r²SCAN+rVV10 run on SbO(PO4) in C2/c finished: mass density = 4.49 g/cm^3, signed distance to the hull of all other phases (positive above) = -105 meV per atom, cohesive energy per atom = 4.93 eV per atom
HSE06 hybrid DFT run on CsPS2F2 in Amm2 finished: calculated E_gap = 4.75 eV
r²SCAN+rVV10 run on BeGaF5 (beryllium gallium fluoride) in C2/c finished: frequency of the lowest-lying optic mode at the zone centre = 36 cm-1, wavenumber of the highest vibrational mode at the Brillouin zone center with TO–LO splitting = 930 cm-1
vdW-DF3-opt2 run on IrO2 (iridium oxide) in P-3m1 finished: layer exfoliation energy = 22.4 meV/Å^2
r²SCAN, from the optical spectrum run on LiPbSb2 (lithium lead antimonide) in P-3m1 finished: intraband plasma energy ħω_p = 9.05 eV
HSE06 hybrid DFT run on ZrNI in R-3m finished: calculated E_gap = 1.49 eV
an optimally tuned hybrid with spin-orbit coupling run on LuAlSnO5 (lutetium aluminum tin oxide) in Pbam finished: calculated E_gap = 6.39 eV
GGA-PBEsol run on Li-Mg-In-Al compound Li5Mg2In2Al in R-3m finished: formation energy from the elements = -0.20 eV per atom